DFT results

barium monoxide in P63/mmc / TDDFT on the F centre (PBE0, in an embedded cluster) / average TD-DFT excitation energy of the F-center absorption band: 2.18 eV / position of the lowest-energy component of the F-center band from time-dependent DFT: 1.92 eV / TD-DFT splitting of the F-centre absorption band: 0.77 eV
cubic barium chloride / TDDFT on the F centre (PBE0, in an embedded cluster) / average TD-DFT excitation energy of the F-center absorption band: 2.06 eV / position of the lowest-energy component of the F-center band from time-dependent DFT: 2.06 eV / TD-DFT splitting of the F-centre absorption band: 0.00 eV
Li3SeF in Pm-3m / TDDFT on the F centre (PBE0, in an embedded cluster) / average TD-DFT excitation energy of the F-center absorption band: 4.34 eV / position of the lowest-energy component of the F-center band from time-dependent DFT: 4.34 eV / TD-DFT splitting of the F-centre absorption band: 0.00 eV
Na2Mg2OS2 in I4/mmm / TDDFT on the F centre (PBE0, in an embedded cluster) / average TD-DFT excitation energy of the F-center absorption band: 3.24 eV / position of the lowest-energy component of the F-center band from time-dependent DFT: 3.18 eV / TD-DFT splitting of the F-centre absorption band: 0.09 eV